First-principles data

Task: estimate the r²SCAN+D3(BJ)-ATM result for ZnSc2GeO6 (No. 146) (remark: doubtful: it includes the strain energy of another functional's geometry).
Answer: ΔHf -2.8 eV atom⁻¹

Q: What does PET-OMAD-S (machine-learned potential) give for In5P3As2 (C2) (remark: without LO-TO splitting)?
A: The highest optical phonon frequency at Γ is 328 cm^-1.

Task: estimate the vdW-DF3-opt2 result for MgBeGe2P4 (I-4) (-3.6% biaxial strain in the (001) plane, other dimensions held).
Answer: computed lowest direct band-gap energy E_dir 1.207 eV

Task: estimate the r²SCAN+D4+SOC result for MgRbH2F (No. 123) (+2.25% uniaxial strain along [110]).
Answer: volume per atom 14 Å3/atom

Q: What does WC give for NaF3 (No. 166) (remark: doubtful)?
A: The hole eff. mass (directional harmonic avg.) is 6.167 m0.

Q: What does SevenNet-l3i5 (machine-learned potential) give for MgTi2Au3 (P4/mmm) (remark: doubtful: it relaxed to a cell whose proportions differ from the given one's by over 8%; without LO-TO splitting)?
A: The highest optical phonon frequency at Γ is 214 cm^-1.

Q: What does N12 give for ZnMgSSe (No. 115)?
A: The lowest ω_opt(Γ) (< 0 if imaginary) is 43.99 cm^-1, the one-third of the trace of the high-frequency dielectric tensor is 5.119, the long-wavelength index of refraction (isotropic average) is 2.263 and the refractive index difference ne − no is -0.035.

Task: estimate the r2SCAN result for Pb2AlDyMg (No. 156).
Answer: magnetic moment per atom 0.9 μB/atom

Task: estimate the r²SCAN-L result for Ti3NiPd2Ge3 (Amm2).
Answer: volume per atom 15 Å3/atom

Q: What does PBEsol give for LiHf (No. 129) (remark: doubtful)?
A: The average band velocity magnitude at EF is 3.572 10⁵ m/s.

Task: estimate the PBEsol result for V4Ta2CN2 (No. 5).
Answer: resistivity ρ at 300 K 31 uOhm cm

Task: estimate the r2SCAN result for ordered PbSi0.5Ge2.5 (No. 8).
Answer: volume per atom 27 Å3/atom

Task: estimate the r²SCAN+rVV10 result for NiV5 (No. 65).
Answer: computed band gap 0.0 eV

Task: estimate the HSE06 result for CdB2O4 (Cccm).
Answer: Debye characteristic temperature from elastic data 522.0 K

Task: estimate the PET-OMAD-S (machine-learned potential) result for LiSbS (No. 12) (at 3 GPa) (remark: without LO-TO splitting).
Answer: highest optical phonon frequency at Γ 474 cm^-1

Q: What does PET-OMAD-S (machine-learned potential) give for AgTa3 (No. 223) (remark: without LO-TO splitting)?
A: The highest optical phonon frequency at Γ is 227 cm^-1.